First-principles data

According to DFT-r2SCAN, Si:Ge (Fd-3m, [Ge] = 7.7×10²⁰ cm⁻³, 1.56% of Si sites) (periodic dopants in the neutral charge state, lattice vectors of the r2SCAN-relaxed undoped host, spin-orbit effects omitted) (remark: not checked against measurements) has a shift of the valence band edge on doping (aligned at the host's cores) of 0.009 eV, a spectral weight kept by the valence band edge of 100 %, a share of the valence band edge on Ge of 2.5 %, a shift of the conduction band edge on doping (aligned at the host's cores) of 0.003 eV, a spectral weight kept by the conduction band edge of 99 % and a share of the conduction band edge on Ge of 1.9 %.
According to LAK on r2SCAN geometries, heavily carbon-doped SiGe (F-43m, 1.5×10²¹ dopant atoms/cm³ on 6.25% of the silicon sites) (chemically ordered alloy, periodic neutral impurities, r2SCAN lattice of the undoped host, spin-orbit coupling neglected) (remark: not checked against measurements) has a shift of the valence band edge on doping (aligned at the host's cores) of -0.012 eV, a spectral weight kept by the valence band edge of 94 %, a share of the valence band edge on C of 2.8 %, a shift of the conduction band edge on doping (aligned at the host's cores) of -0.001 eV, a spectral weight kept by the conduction band edge of 93 % and a share of the conduction band edge on C of 4.1 %.